DFT results

PET-OMAD-S (machine-learned potential) run on Tl2ZnI2Cl2 (P21, #4) finished: v_t (polycrystal) = 0.887 km/s, Θ_D (elastic) = 92.51 K
PET-MAD-S 1.6 (machine-learned potential) run on Mg3Cd3Zn6Se8S4 (Cm, #8) finished: v_t (polycrystal) = 2.191 km/s, Θ_D (elastic) = 253.7 K
MACE-MPA-0 (machine-learned potential) run on InScGaAlO6 (Cm, #8) finished: v_t (polycrystal) = 3.683 km/s, Θ_D (elastic) = 532.2 K
DFT (PBE) run on SrMgC2O6 (Pmc21, #26) finished: v_t (polycrystal) = 2.706 km/s, Θ_D (elastic) = 398.4 K
Stillinger-Weber (force field) run on Zn2CdHgS4 (P-42m) finished: v_t (polycrystal) = 2.274 km/s, Θ_D (elastic) = 270.2 K
PET-OMat-S (machine-learned potential) run on AuCo2NiSn4 (P2/m, #10) finished: v_t (polycrystal) = 2.007 km/s, Θ_D (elastic) = 252.8 K
MACE-MPA-0+D3(BJ) (machine-learned potential) run on NaLi5Sb2 (P3m1) finished: v_t (polycrystal) = 2.746 km/s, Θ_D (elastic) = 334.0 K
SevenNet-0 (machine-learned potential) run on BeAl2Ni3 (P-3m1, #164) finished: v_t (polycrystal) = 2.319 km/s, Θ_D (elastic) = 351.2 K
MACE-MPA-0+D3(BJ) (machine-learned potential) run on Ca2Al7GaO14 (P1, #1) finished: v_t (polycrystal) = 3.777 km/s, Θ_D (elastic) = 540.2 K
MACE-MPA-0 (machine-learned potential) run on MgZn3S3Te (Amm2) finished: v_t (polycrystal) = 2.295 km/s, Θ_D (elastic) = 269.0 K
MACE-MPA-0 (machine-learned potential) run on ZrTi3Pd4Sn4 (P-43m, #215) finished: v_t (polycrystal) = 2.244 km/s, Θ_D (elastic) = 274.5 K
PET-OMat-S (machine-learned potential) run on Mg2Cd2Te3Se (C2) finished: v_t (polycrystal) = 1.690 km/s, Θ_D (elastic) = 175.3 K